| Crystal | Space group | System | Theory | Remark | Result |
|---|---|---|---|---|---|
| O interstitial near the m-HfO$_2$(001)/a-SiO$_2$ interface | - | 0.3 Å into the monoclinic HfO2 from interface 2, bonded to 2 Si at charge +2, bonded to 2 Si at charge -2 | HISS | one site in one model; the defect moves or rebonds away from this site; the same calculation in HSE06 missed its lab check | ε(0/-2) − E$_{VBM}$ (monoclinic HfO$_2$) 3.06 eV |
| the reaction CH3CH2OH* → CH2CH2OH* + H* on Rh(111) precovered with 1.9 (EtCp) per nm² | - | 1.57 nm² cell | harmonic transition-state theory on RPBE//rev-vdW-DF2 | - | lg(k$_{rev}$/s⁻¹) at 300 °C, site-normalised, unit coverages 9.1 |
| Q³ α-cristobalite SiO$_2$(101) surface (4.9 SiOH nm⁻²) | - | band of the symmetric C-H stretch of CH2 bonded to C and O (the lower in wavenumber of 2 such; one mode per cell) at the reacting site after the step O-HfCl3* + glycol → O-HfCl2(OCH2CH2OH)* + HCl (earlier: HfCl4 binds at O-H and loses Cl as HCl), 1.6 nm² cell | PBEsol | another conformer than in r2SCAN+rVV10; the product may have lower forms | average length of the stretching bonds 1.108 Å |
| MgO | Fm$\bar{3}$m | Cr replacing Mg, net spin 3 μB at charge +1 and 4 μB at charge 0 | HSE06 | - | mass-weighted structural difference ΔQ = (Σ m$_i$ ΔR_i²)^½ between charge states +1 and 0 1.62 amu^½ Å; largest shift in atomic position between the relaxed +1 and 0 charge states 0.23 Å |
| freestanding Hf$_{0.5}$Zr$_{0.5}$O$_2$ membrane with (011) faces and 8 cation layers, derived from the polar oIII polymorph (Pca2_1) | - | polar axis c, Hf and Zr in alternate planes, 1×2 cell, with 3 × (OH⁻ added on the positive face and H⁺ added on the negative face) per 75 Å² cell | r2SCAN+rVV10 | not checked against measurements; it may have no barrier to the lower form; only metastable | Δd_1,2/d$_{bulk}$ (cation layers counted from the positive-polarization face) -14.1 %; Δd_2,3/d$_{bulk}$ (cation layers counted from the positive-polarization face) 5.8 %; Δd_3,4/d$_{bulk}$ (cation layers counted from the positive-polarization face) -2.8 %; Δd_4,5/d$_{bulk}$ (cation layers counted from the positive-polarization face) -1.3 %; Δd_5,6/d$_{bulk}$ (cation layers counted from the positive-polarization face) -2.1 %; Δd_6,7/d$_{bulk}$ (cation layers counted from the positive-polarization face) 2.4 % |
| hydroxylated monoclinic ($\bar{1}$11) HfO$_2$ with surface densities of 2.3 × 10¹⁴ cm⁻² terminal OH, 2.3 × 10¹⁴ cm⁻² bridging OH and 2.3 × 10¹⁴ cm⁻² H$_2$O | - | Al atom (in C4H10AlO; bonded to O and C, and to 2 O of the surface) of the adsorbed product of the step O-H* + AlMe2(OiPr) → O-AlMe(OiPr)* + CH4, coverage 0.76 per nm² | r2SCAN ΔSCF on r2SCAN+rVV10 geometries | not checked against measurements; the product may have lower forms | Al 2p3/2 core-level shift relative to Al bonded to O and 2 C in gas-phase AlMe2(OiPr) -0.60 eV; initial-state part of the Al 2p3/2 shift (relative to Al bonded to O and 2 C in gaseous AlMe2(OiPr)) 0.42 eV; ΔBE_fs(Al 2p3/2) relative to Al bonded to O and 2 C in gas-phase AlMe2(OiPr) -1.02 eV |
| rutile GeO$_2$ | - | Os replacing Ge, charge +1, spin 3/2, about D2h symmetry, nucleus: Os with 6 O at 1.93 to 1.94 Å, part of the defect and with the most spin | r2SCAN on HSE06 geometries | transition-metal guests' couplings missed their lab check; the ground state is unsure; the orbital term is left out, and may be large; the isotropic part lacks core polarization; in a test radical the isotropic part was over 25% off the all-electron value | Os-189 anisotropic HFCC b (A∥ = a + 2b) 2.33 MHz |
| amorphous InZnO_x (In/Zn = 1/1) | - | O atom (neighbours Zn at 2.03 Å (which has 4 O), In at 2.18 Å (4 O), In at 2.42 Å (5 O), In at 2.42 Å (6 O); 2.07 Å from the defect) at an O vacancy (charge +2; the missing O was bonded to 1 In and 2 Zn; nearest metals Zn at 2.0 Å, Zn at 2.1 Å, In at 2.2 Å, Zn at 3.4 Å and Zn at 3.6 Å), 1 eV broadening, energy scale calibrated to ZnO's measured peak | r2SCAN with half a core hole | not checked against measurements; a learned potential made the glass | O K-edge XANES peak height (absolute cross section, peak 1 of 3) 0.93 Mb; X-ray absorption cross-section σ at the 2nd of 3 O K-edge peaks 0.86 Mb; O K-edge XANES peak cross-section (peak 3 of 3) 0.77 Mb |
| interstitial In near the interface of amorphous HfO2 on amorphous InGaZn4O7 | - | 6.0 Å into the amorphous HfO2 from interface 1, bonded to 6 O at charge +3, bonded to 1 Hf + 3 O at charge +1 | HSE06 | one site in one model | net magnetic moment (spin only) in charge state +3 0.00 Bohr magnetons; shortest bond length of the In atom, to O, charge state +3 2.027 Å; IAO partial charge on In (charge state +3) 1.11 e |
| Mn_2 cluster on monolayer MoTe$_2$ | - | - | r2SCAN+rVV10 | this method missed its lab check; reactions weren't searched for, so a lower one may exist | energy of a surface-bond-breaking form relative to the ground-state intact form -2.39 eV |
| amorphous 1:4:1 indium-gallium-zinc oxide | - | Ga atom (bonded to 4 O at 1.83 to 1.96 Å), defect-free, quenched sample 8 | LAK on r2SCAN geometries | such values missed their lab check; a learned potential made the glass | NQCC C_Q for Ga-71 24.4 MHz |
| amorphous 3:1:1 indium-gallium-zinc oxide | - | nearest metal to an H on metal at an O vacancy holding one H (charge +1) | r2SCAN ΔSCF | not checked against measurements; a learned potential made the glass; some sites include a lasting rearrangement of the glass | Ga 2p ΔBE spread (1σ over the 8 selected sites that are Ga) 0.32 eV; In 3d ΔBE spread (1σ over the 10 selected sites that are In) 0.18 eV |
| interstitial O in amorphous InGaZnO4 (cooled at 270 K/ps) | - | at a site where it rests at charge 0 as a peroxide ion, with O bonded to Zn at 2.00 Å, In at 2.09 Å, and O bonded to In at 2.12 Å, Zn at 2.27 Å, Zn at 2.32 Å, Fermi level at the conduction band minimum, against ½O2 | HSE06 | a learned potential made the glass; not checked against measurements, and a related check on crystals missed; one site in one model; includes a lasting rearrangement of the glass | E$_{form}$, charge state -2 -1.77 eV |
| the reaction Ta(NH3)Cp2* → TaCp2* + NH3* on N-terminated ε-TaN(10-11) | - | - | RPBE//rev-vdW-DF2 | - | activation energy from the adsorbed reactant 0.33 eV |
| w-AlN | - | Zn replacing Al adjacent to Zn replacing Al, charge 0, spin 1, about Cs symmetry, nucleus: Al with 4 N at 1.87 to 1.90 Å, 2.91 Å from the atom with the most spin | PBEsol on HSE06 geometries | not a gapped ground state in this method; sensitive to the k-mesh | e²qQ/h of ²⁷Al 3.72 MHz; atomic spin population (Voronoi partitioning) -0.001 electrons |
| CH$_3$C(O)OOH + SiH$_2$(CH$_3$)$_2$ reaction yielding CH$_3$COOH + SiH(OH)(CH$_3$)$_2$ in water | - | undissociated molecules at 1 mol/L in pure water, no explicit solvent | ωB97M-V/C-PCM//B3LYP-D4 | checked against only a few measurements | G(products) − G(reactants) at 25 °C -429.1 kJ/mol |
| Ta$_2$N | P$\bar{3}$1m | Be$_{\mathrm{i}}$ diffusion | optB86b-vdW on r2SCAN geometries | not checked against measurements | activation energy for migration within the (001) plane 2.22 eV; upper limit on the migration energy for diffusion in all three dimensions 3.27 eV; highest saddle-point energy along the Be diffusion path relative to bulk Be 4.40 eV |
| diamond cubic Si | - | interstitial Cr adjacent to substitutional In, charge 0, spin 5/2, about C3v symmetry, nucleus: Cr with 9 Si at 2.50 to 2.81 Å and 1 In at 2.64 Å, part of the defect and with the most spin | HSE06 | transition-metal guests' couplings missed their lab check; the orbital term is left out, and may be large | smallest-magnitude principal HFCC A$_{ii}$(⁵³Cr) 17.0 MHz; ⁵³Cr A-tensor principal component of second-largest magnitude 17.8 MHz; ⁵³Cr principal hyperfine coupling constant (largest in magnitude) 17.8 MHz; core-electron part of the ⁵³Cr isotropic HFCC 42.9 MHz |
| Mo(111): BHOC(CH$_3$)(CHC(CH$_3$)(O))* -> BOC(CH$_3$)(CHC(CH$_3$)(O))* + H* | - | - | rev-vdW-DF2 | - | breaking B-H bond distance at the TS 1.76 Å; magnitude of the imaginary vibrational wavenumber at the saddle point, slab kept rigid 544 cm-1; net atomic Bader charges summed over the adsorbate in the transition state -1.78 e; ZPE correction to E$_a$,fwd -0.10 eV |
| cubic Y2O3 | Ia-3 | Co on Y's site, on the Y site with 6 O neighbours at a mean 2.28 Å, net spin 6 μB at charge +2 and 5 μB at charge +1, in a metastable form at charge +1 | HISS | the same atoms are lower as another defect; the spin is unsure; a lower electronic state was found; the host also self-traps holes; such values missed their lab check | E$_{abs}$ for hole photoemission to the valence band from q = +2 (vertical) 2.56 eV |
| adsorbed Mn cluster of size n = 6 on Ta(110) | - | lowest form found, unreacted with the surface | RPBE | the same calculation in r2SCAN+rVV10 missed its lab check; its magnetic state differs between methods | per-atom dissociation energy of the supported cluster into isolated adatoms 0.12 eV; dissociation energy for loss of one atom as an isolated adatom 0.20 eV; binding energy per atom relative to free atoms (positive = bound) 3.13 eV; energy required to break up into separate 4- and 2-atom clusters on the surface 0.30 eV; energy required to break up into separate 3- and 3-atom clusters on the surface 0.25 eV |
| bixbyite In$_2$O$_3$ | - | Hf replacing In adjacent to Ga replacing In, charge +1, on the In site with 6 O at 2.18 Å and the In site with 6 O at 2.13 to 2.23 Å, atom: Ga with 6 O at 2.03 to 2.13 Å, part of the defect | r2SCAN ΔSCF | such values missed their lab check, which had only other elements | Ga 2p binding energy minus that of gallium substituting for indium in charge state 0 0.34 eV; initial-state contribution to the Ga 2p core-level shift relative to substitutional Ga on the In site in charge state 0 0.34 eV; core-hole screening contribution to the Ga 2p binding-energy shift with respect to substitutional Ga_In with charge 0 0.00 eV |
| TaB$_2$ | P6/mmm | Pd diffusion by exchange with a vacancy, on Ta's site, paired with a vacancy of Ta | PBEsol on r2SCAN geometries | not checked against measurements; activation energies built on it missed their lab check | activation energy for migration within the (001) plane 5.29 eV; upper limit on the migration energy for diffusion in all three dimensions 8.09 eV; energy of the highest solute–vacancy exchange transition state above the lowest-energy solute–vacancy pair 0.60 eV |
| clean (111) surface of aluminum | - | surface Al atom (bonded to 8 Al, and to N of the adsorbate; 0.1 Å above the adsorbate-free surface's top heavy atom; one of 2 alike) beside intact adsorbed N2O, coverage 0.91 per nm² | r2SCAN on r2SCAN+rVV10 geometries | at best metastable, as a reacted form is lower | Bader charge on Al in the ground state 0.59 e; Bader atomic charge q(Al) in the core-hole final state, hole charge counted -0.64 e |
| C vacancy near the interface of a SiO$_2$ layer on 4H-SiC(11$\bar{2}$0) | - | 2.3 Å into the 4H-SiC from interface 1, at a site bonded to 4 Si | HISS | one site in one model; shallow levels aren't counted; the carrier is trapped on other atoms nearby; involves a charge that breaks a bond of the interface's own | stable charge state in the p-type limit (E$_F$ at the top of the 4H-SiC valence band) 2 e; defect charge state with the Fermi level at the conduction band edge of 4H-SiC -2 e |
| monoclinic ZrO$_2$ | - | N replacing O adjacent to N replacing O, charge +3, spin 1/2, on the O site with 3 Zr at a mean 2.09 Å and the O site with 3 Zr at a mean 2.09 Å, about C1 symmetry, nucleus: O with 4 Zr at 2.15 to 2.26 Å, 2.63 Å from the atom with the most spin | HSE06 | - | oxygen-17 hyperfine interaction tensor eigenvalue closest to zero -1.33 MHz; intermediate-magnitude principal value of the ¹⁷O hyperfine tensor -1.48 MHz; ¹⁷O A-tensor eigenvalue of largest magnitude -5.03 MHz; A$_{iso}$^core(¹⁷O) 0.66 MHz |
| dangling bond of Ge3≡Ge• type near the Ge(001)/HfO$_2$ interface | - | 0.7 Å into the Ge from interface 2, the lower (001) face of Ge against HfO2, total charge 0, reaction: Ge-H + HF → Ge-F + H2 | HSE06 | one path at one site in one model; an end point may not be fully relaxed; the path dips below its start; not checked against measurements | initial-state energy relative to the isolated neutral passivated site and gas-phase HF -0.57 eV |
| amorphous 2:1:2 indium-gallium-zinc oxide | - | O atom (neighbours Ga at 1.84 Å (which has 4 O), Zn at 1.92 Å (4 O), Zn at 2.04 Å (4 O), Zn at 2.39 Å (4 O); 2.91 Å from the defect) at an O vacancy holding one H (charge -1; as H on metal; the missing O was bonded to 1 In, 1 Ga and 1 Zn; nearest metals Ga at 1.5 Å, Zn at 1.9 Å, In at 2.0 Å, Zn at 3.4 Å and Zn at 3.7 Å) | HSE06 on r2SCAN geometries | such values missed their lab check; a learned potential made the glass; it may ionize in a larger cell; metals trap two of the electrons, and in HSE06 such forms are almost never as stable as charge +1 | C_Q(¹⁷O) -3.73 MHz; quadrupolar asymmetry parameter η$_Q$ 0.44 |
| gaseous Zr(OMe)4(SMe2) | - | name: (dimethyl sulfide)tetramethoxozirconium | binary-encounter-Bethe (BEB) theory on Hartree-Fock orbitals with an ωB97M-V threshold | not checked against measurements | peak value of the total electron ionisation cross-section Q$_{ion}$ 30.3 Å²; E(σ$_{max}$) for electron-impact ionization 81 eV |
| (111) face of bare platinum | - | ordered monolayer of the amine C8H19N (R-NH2 → RNH2*, R = octyl) | optB88-vdW on rev-vdW-DF2 geometries | this kind of calculation missed its lab check | surface density that minimises the energy per adsorbed molecule (3.75, 4.28 and 5 compared) 3.75 molecules/nm² |
| an extra B atom in amorphous Ru46W28N26 | - | relaxed from the largest voids, mean over sites | r²SCAN | not checked against measurements; a learned potential made the glass | E$_{sol}$ vs. bulk B -0.71 eV |
| oxygen vacancy (V_O) in the vicinity of the HfSiO$_4$/Si(001) interface | - | 7.4 Å into the amorphous HfSiO4 from interface 2, the lower (001) face of Si against HfSiO4, at a site bonded to 1 Hf + 1 Si | r²SCAN | one site in one model; a metastable level in HSE06; not converged with the cell's size; a lower structure may be missing; the same calculation in HSE06 missed its lab check | E(+2/+1) − E$_V$, with E$_V$ of Si 0.14 eV |